With HSE06 on r2SCAN+rVV10 geometries, we obtain for an unsupported (100) nanosheet comprising 6 cationic layers of orthorhombic Pca21-HfO2 (polar axis c, with 1 HCl taken up on each face per 25 Å² cell) (remark: not checked against measurements; sensitive to the arrangement of H; the k-mesh can miss a band edge) a depth of the bulk conduction band minimum below the mean vacuum level of the two faces of 3.10 eV.
Calculations on an unsupported (111) nanosheet comprising 5 cationic layers of orthorhombic Pbcn-ZrO2 (indexed on a 5.0 × 5.6 × 5.2 Å cell, bare) with r2SCAN+rVV10 (remark: not checked against measurements; the Pbcn crystal isn't quite a minimum; it may have no barrier to the lower form; only metastable; the k-mesh can miss a band edge) yield a depth of the bulk conduction band minimum below the mean vacuum level of the two faces of 2.45 eV.